{"formula": "CeAl₂Ge₂", "sg": "P-3m1, No. 164", "xc": "GGA-PBEsol", "density of states N(E) averaged over approximately EF ± 0.2 eV [states/eV per atom]": 1.617, "electron spin polarization in an energy window around EF [%]": 67.60, "largest on-site spin moment [Bohr magnetons]": 0.750}
{"formula": "HgCd2", "sg": "I4/mmm", "case": "(001) surface, 17.3 Å film", "xc": "HSE06 hybrid DFT", "remark": "doubtful", "density of states N(E) averaged over approximately EF ± 0.2 eV [states/eV per atom]": 0.365}
{"formula": "WPt₄Cu₃(100) slab", "sg": "I4/mmm, No. 139", "case": "9.7 Å thin film", "xc": "GGA-PBEsol", "density of states N(E) averaged over approximately EF ± 0.2 eV [states/eV per atom]": 0.692}
{"formula": "PtCu₄(001) slab", "sg": "I4/m, No. 87", "case": "3.7 Å thin film", "xc": "HSE06 hybrid DFT", "density of states N(E) averaged over approximately EF ± 0.2 eV [states/eV per atom]": 0.230}
{"formula": "Ca₆IrAg₅(100) slab", "sg": "Cmmm, No. 65", "case": "7.6 Å thin film", "xc": "N12", "remark": "doubtful", "density of states N(E) averaged over approximately EF ± 0.2 eV [states/eV per atom]": 0.463}
{"formula": "B2 ScZn", "sg": "Pm-3m", "case": "(110) surface, 7.0 Å film", "xc": "r2SCAN+D3(BJ)-ATM", "density of states N(E) averaged over approximately EF ± 0.2 eV [states/eV per atom]": 0.924}
{"formula": "CaLa₂As₂(100) slab", "sg": "P4/mbm, No. 127", "case": "8.0 Å thin film", "xc": "GGA-PBEsol", "density of states N(E) averaged over approximately EF ± 0.2 eV [states/eV per atom]": 1.024}
{"formula": "BaGa₅", "sg": "P6/mmm, No. 191", "xc": "rev-vdW-DF2", "density of states N(E) averaged over approximately EF ± 0.2 eV [states/eV per atom]": 0.492}
{"formula": "Ba5Mg", "sg": "P4/mmm", "case": "(110) surface, 9.2 Å film", "xc": "r2SCAN meta-GGA", "density of states N(E) averaged over approximately EF ± 0.2 eV [states/eV per atom]": 1.594}
{"formula": "WRh₂Cu(100) slab", "sg": "I4/mmm, No. 139", "case": "5.8 Å thin film", "xc": "GGA-PBEsol", "density of states N(E) averaged over approximately EF ± 0.2 eV [states/eV per atom]": 1.096}
{"formula": "TaNb₃Ti₂C₆(100) slab", "sg": "C2/m, No. 12", "case": "9.3 Å thin film", "xc": "GGA-PBEsol", "density of states N(E) averaged over approximately EF ± 0.2 eV [states/eV per atom]": 0.426}
{"formula": "MgMo4Ir5", "sg": "P4/mmm", "case": "(110) surface, 5.9 Å film", "xc": "HSE03", "density of states N(E) averaged over approximately EF ± 0.2 eV [states/eV per atom]": 0.704}
{"formula": "Ta₈W(100) slab", "sg": "I4/mmm, No. 139", "case": "4.9 Å thin film", "xc": "r2SCAN meta-GGA", "density of states N(E) averaged over approximately EF ± 0.2 eV [states/eV per atom]": 0.648}
{"formula": "TaPt₂(001) slab", "sg": "Pnma, No. 62", "case": "8.5 Å thin film", "xc": "r2SCAN meta-GGA", "density of states N(E) averaged over approximately EF ± 0.2 eV [states/eV per atom]": 0.458}
{"formula": "Pt₂PdNi₃(11-20) slab", "sg": "P3m1, No. 156", "case": "4.0 Å thin film", "xc": "HSE06 hybrid DFT", "density of states N(E) averaged over approximately EF ± 0.2 eV [states/eV per atom]": 0.383, "electron spin polarization in an energy window around EF [%]": -35.99, "largest on-site spin moment [Bohr magnetons]": 1.402}
{"formula": "Ti2TaW2Mo4", "sg": "C2/m", "case": "(001) surface, 13.4 Å film", "xc": "r2SCAN meta-GGA", "density of states N(E) averaged over approximately EF ± 0.2 eV [states/eV per atom]": 0.856}
{"formula": "LaYRuPd(110) slab", "sg": "F-43m, No. 216", "case": "4.9 Å thin film", "xc": "r2SCAN+SOC", "density of states N(E) averaged over approximately EF ± 0.2 eV [states/eV per atom]": 0.568}
{"formula": "HfPd₂Si₂(100) slab", "sg": "I4/mmm, No. 139", "case": "7.8 Å thin film", "xc": "WC", "density of states N(E) averaged over approximately EF ± 0.2 eV [states/eV per atom]": 0.626}
{"formula": "NbRh(110) slab", "sg": "Pmma, No. 51", "case": "7.8 Å thin film", "xc": "HSE06 hybrid DFT", "density of states N(E) averaged over approximately EF ± 0.2 eV [states/eV per atom]": 0.535}
{"formula": "WNi2Cu", "sg": "P4/mmm", "case": "(110) surface, 5.6 Å film", "xc": "r2SCAN+rVV10", "density of states N(E) averaged over approximately EF ± 0.2 eV [states/eV per atom]": 0.612}
{"formula": "HfZrCu₃", "sg": "Cmcm, No. 63", "xc": "vdW-DF3-opt2", "density of states N(E) averaged over approximately EF ± 0.2 eV [states/eV per atom]": 0.711}
{"formula": "Mg5Zn", "sg": "R32", "xc": "HSE06 hybrid DFT", "density of states N(E) averaged over approximately EF ± 0.2 eV [states/eV per atom]": 0.299}
{"formula": "ordered W₀.₂₅Mo₀.₇₅Ru", "sg": "P-6m2, No. 187", "xc": "AM05", "density of states N(E) averaged over approximately EF ± 0.2 eV [states/eV per atom]": 0.892}
{"formula": "ScCuB(100) slab", "sg": "Cmcm, No. 63", "case": "3.4 Å thin film", "xc": "DFT-LDA", "density of states N(E) averaged over approximately EF ± 0.2 eV [states/eV per atom]": 1.061}